Simulation summary

## amorphous indium zinc oxide with an atomic In:Zn ratio of 1:1, In atom (bonded to 6 O; 3.57 Å from the defect) at interstitial H (charge -1; as a hydroxyl; nearest metals In at 2.6 Å, Zn at 2.6 Å, In at 2.6 Å, In at 2.9 Å and Zn at 2.9 Å)
LAK on r2SCAN geometries results
remark: such values missed their lab check, which had only other elements; a learned potential made the glass; metals trap two of the electrons, and in HSE06 such forms are almost never as stable as charge +1; includes a lasting rearrangement of the glass; the sign means little, as η is near 1
quadrupole coupling C_Q of ¹¹⁵In: 191 MHz

## amorphous oxide with a metal composition of In:Ga:Zn = 4:1:1, In atom (with a share of the trapped electrons; neighbours O at 2.01, 2.16 and 2.19 Å; nearest metal In at 2.74 Å; 4.03 Å from the defect) at interstitial H (charge -1; as a hydroxyl; nearest metals In at 2.6 Å, In at 2.7 Å, In at 2.7 Å, In at 3.0 Å and In at 3.1 Å)
r²SCAN results
remark: such values missed their lab check, which had only other elements; a learned potential made the glass; it may ionize in a larger cell; metals trap two of the electrons, and in HSE06 such forms are almost never as stable as charge +1
quadrupole coupling C_Q of ¹¹⁵In: -436 MHz
field-gradient asymmetry η: 0.33

## amorphous oxide with a metal composition of In:Ga:Zn = 2:1:2, In atom (bonded to 4 O and 1 H; to 5 O without the defect; 2.16 Å from the defect) at an O vacancy holding one H (charge +1; as H on metal; the missing O was bonded to 1 In, 1 Ga and 1 Zn; nearest metals Ga at 1.7 Å, In at 2.3 Å, Zn at 2.4 Å, In at 3.3 Å and Zn at 3.3 Å)
HSE06 on r2SCAN geometries results
remark: such values missed their lab check, which had only other elements; a learned potential made the glass
quadrupole coupling C_Q of ¹¹⁵In: -294 MHz

## amorphous In-Ga-Zn oxide (In:Ga:Zn = 1:1:2), In atom (bonded to 5 O; 3.01 Å from the defect) at interstitial H (charge -1; as H on metal; nearest metals Zn at 1.7 Å, Zn at 1.8 Å, Zn at 2.8 Å, Zn at 3.0 Å and In at 3.0 Å)
r²SCAN results
remark: such values missed their lab check, which had only other elements; a learned potential made the glass; usually not the lowest form at this charge
quadrupole coupling C_Q of ¹¹⁵In: 297 MHz
field-gradient asymmetry η: 0.71

## amorphous indium gallium oxide with an atomic In:Ga ratio of 3:1, In atom (bonded to 6 O; 2.59 Å from the defect) at interstitial H (charge -1; as a hydroxyl; nearest metals In at 2.6 Å, In at 2.6 Å, In at 3.0 Å, In at 3.0 Å and Ga at 3.2 Å)
LAK on r2SCAN geometries results
remark: such values missed their lab check, which had only other elements; a learned potential made the glass; it may ionize in a larger cell; metals trap two of the electrons, and in HSE06 such forms are almost never as stable as charge +1; includes a lasting rearrangement of the glass
quadrupole coupling C_Q of ¹¹⁵In: 190 MHz

## amorphous In-Zn oxide (In:Zn = 2:1), In atom (bonded to 5 O; 3.76 Å from the defect) at interstitial H (charge -1; as H on metal; nearest metals In at 1.8 Å, In at 1.8 Å, In at 3.2 Å, In at 3.5 Å and In at 3.6 Å)
LAK on r2SCAN geometries results
remark: such values missed their lab check, which had only other elements; a learned potential made the glass; usually not the lowest form at this charge; includes a lasting rearrangement of the glass
quadrupole coupling C_Q of ¹¹⁵In: -118 MHz

## amorphous indium zinc oxide with an atomic In:Zn ratio of 5:1, In atom (neighbours O at 2.15, 2.17, 2.21, 2.25 and 2.30 Å; H at 1.88 Å; nearest metal In at 3.07 Å; 1.88 Å from the defect) at an O vacancy holding one H (charge +1; as H on metal; the missing O was bonded to 3 In; nearest metals In at 1.9 Å, In at 2.0 Å, In at 2.1 Å, Zn at 3.5 Å and In at 3.5 Å)
HSE06 on r2SCAN geometries results
remark: such values missed their lab check, which had only other elements; a learned potential made the glass
quadrupole coupling C_Q of ¹¹⁵In: -142 MHz
field-gradient asymmetry η: 0.35

## amorphous oxide with a metal composition of In:Ga:Zn = 1:4:1, In atom (bonded to 5 O; 3.34 Å from the defect) at an O vacancy holding one H (charge -1; as H on metal; the missing O was bonded to 3 Ga; nearest metals Ga at 1.6 Å, Ga at 1.7 Å, Ga at 2.1 Å, Ga at 3.4 Å and Ga at 3.5 Å)
r²SCAN results
remark: such values missed their lab check, which had only other elements; a learned potential made the glass; metals trap two of the electrons, and in HSE06 such forms are almost never as stable as charge +1
quadrupole coupling C_Q of ¹¹⁵In: 294 MHz
field-gradient asymmetry η: 0.66

## amorphous In-Ga-Zn oxide (In:Ga:Zn = 10:1:1), In atom (bonded to 4 O; to 5 O without the defect; 2.24 Å from the defect) at an O vacancy (charge 0; the missing O was bonded to 4 In; nearest metals In at 1.4 Å, In at 2.1 Å, In at 2.2 Å, In at 2.5 Å and In at 3.8 Å)
r²SCAN results
remark: such values missed their lab check, which had only other elements; a learned potential made the glass; it may ionize in a larger cell
quadrupole coupling C_Q of ¹¹⁵In: -91 MHz
field-gradient asymmetry η: 0.82

## amorphous indium gallium oxide with an atomic In:Ga ratio of 2:1, In atom (bonded to 6 O; 2.67 Å from the defect) at an O vacancy holding one H (charge +1; as H on metal; the missing O was bonded to 2 In and 1 Ga; nearest metals Ga at 1.9 Å, In at 2.1 Å, In at 2.7 Å, In at 3.3 Å and In at 3.5 Å)
LAK on r2SCAN geometries results
remark: such values missed their lab check, which had only other elements; a learned potential made the glass
quadrupole coupling C_Q of ¹¹⁵In: -304 MHz

## amorphous oxide with a metal composition of In:Ga:Zn = 3:2:1, In atom (bonded to 5 O and 1 H; to 6 O without the defect; 2.29 Å from the defect) at an O vacancy holding two H (charge +2; as one H on metal and a hydroxyl; the missing O was bonded to 2 In and 2 Ga; nearest metals Ga at 1.7 Å, In at 2.3 Å, In at 2.4 Å, Ga at 2.6 Å and In at 3.5 Å)
LAK on r2SCAN geometries results
remark: such values missed their lab check, which had only other elements; a learned potential made the glass
quadrupole coupling C_Q of ¹¹⁵In: 292 MHz

## amorphous oxide with a metal composition of In:Ga:Zn = 2:1:3, In atom (bonded to 6 O; 3.20 Å from the defect) at an O vacancy (charge +2; the missing O was bonded to 2 In and 1 Zn; nearest metals Zn at 2.1 Å, In at 2.4 Å, In at 2.8 Å, Zn at 3.1 Å and Zn at 3.1 Å)
LAK on r2SCAN geometries results
remark: such values missed their lab check, which had only other elements; a learned potential made the glass; includes a lasting rearrangement of the glass
quadrupole coupling C_Q of ¹¹⁵In: 148 MHz

## amorphous indium gallium oxide with an atomic In:Ga ratio of 1:2, In atom (bonded to 5 O; 3.91 Å from the defect) at an O vacancy (charge +2; the missing O was bonded to 2 In and 2 Ga; nearest metals Ga at 2.3 Å, In at 2.4 Å, Ga at 2.4 Å, In at 2.4 Å and Ga at 3.3 Å)
LAK on r2SCAN geometries results
remark: such values missed their lab check, which had only other elements; a learned potential made the glass
quadrupole coupling C_Q of ¹¹⁵In: -231 MHz

## amorphous indium zinc oxide with an atomic In:Zn ratio of 1:5, In atom (bonded to 6 O at 2.10 to 2.30 Å), no defects, quench #3
LAK on r2SCAN geometries results
remark: such values missed their lab check, which had only other elements; a learned potential made the glass
quadrupole coupling C_Q of ¹¹⁵In: 121 MHz

## amorphous oxide with a metal composition of In:Ga:Zn = 3:1:1, In atom (bonded to 5 O at 2.02 to 2.26 Å), no defects, quench #5
r2SCAN with semicore states results
remark: such values missed their lab check, which had only other elements; a learned potential made the glass
quadrupole coupling C_Q of ¹¹⁵In: -249 MHz

## amorphous oxide with a metal composition of In:Ga:Zn = 4:2:3, In atom (bonded to 6 O; 3.73 Å from the defect) at an O vacancy holding one H (charge -1; as H on metal; the missing O was bonded to 3 In and 1 Zn; nearest metals In at 2.0 Å, In at 2.0 Å, Zn at 2.3 Å, In at 2.7 Å and Zn at 3.2 Å)
r²SCAN results
remark: such values missed their lab check, which had only other elements; a learned potential made the glass; it may ionize in a larger cell; metals trap two of the electrons, and in HSE06 such forms are almost never as stable as charge +1
quadrupole coupling C_Q of ¹¹⁵In: -206 MHz
field-gradient asymmetry η: 0.12